HSE run on monoclinic HfO₂, point defect Cd_Hf, net spin 2 μB at charge +2 and 1 μB at charge +1 (remark: the same atoms are lower as another defect; the carrier changes its orbital on the way; the host also self-traps holes; from an extrapolated curve; such barriers missed their lab check, and real ones can be far lower) finished: height of the crossing point above the initial-state minimum in the configuration coordinate diagram, hole capture at q = +1 = 0.16 eV, Marcus barrier for hole capture in charge state +1 = 0.16 eV